B2NSb (P-6m2) was studied in rev-vdW-DF2 (remark: without LO-TO splitting), where its maximum zone-center phonon frequency (no LO-TO splitting) equals 1006 cm-1.

MgCr4Se8 (No. 160) was studied in r²SCAN, where its total magnetic moment per atom equals 0.8 μ_B/atom.

Within vdW-DF-C09, L12 ScGa3 (Pm-3m) is found to have a mean density of states in a window of roughly ±0.2 eV centred on EF of 0.452 states/eV per atom and a Fermi-surface average of vF of 6.065 10⁵ m/s.

Within DFT-LDA, ordered AlAs0.5Sb0.5 (No. 216) is found to have a calculated minimum direct energy gap of 0.359 eV.

Within SevenNet-l3i5 (machine-learned potential), CaCdZn4O6 (No. 8) is found to have a volume of 14 Å³/atom.

Within vdW-DF-cx, Mn2P2S3Se3 (R3) (+3% biaxial strain in the (0001) plane, other dimensions held) is found to have a calculated Eg of 1.0 eV.

ordered Ta0.5Nb0.5Co3 (No. 187) (under biaxial strain of +2.4% in the (0001) plane) was studied in GGA-PBEsol, where its volume equals 12 Å³/atom.

Within PET-OMAD-S (machine-learned potential), InAlO3 (R3c) (+1.5% uniaxial strain along [1-100], other dimensions held) is found to have a ΔE vs. the undeformed cell of 2.526 meV/atom and a uniaxial normal stress (compression negative) of 5.189 GPa.

lithium niobite (LiNbO2) (at a pressure of 1.5 GPa) was studied in HSE06@PBE, where its calculated Eg equals 2.4 eV.

Fe2CoPd (P4/mmm) was studied in AM05, where its total magnetic moment per atom equals 1.9 μ_B/atom.

Within r²SCAN, Pb2SnTiO6 (No. 25) (under +2.25% shear between [100] and [010]) (remark: doubtful) is found to have a mh* (harmonic average over directions) of 0.690 m_0.

Within GGA-PBE, FeCuPdNi (Pmm2) is found to have a total magnetic moment per atom of 1.0 μ_B/atom.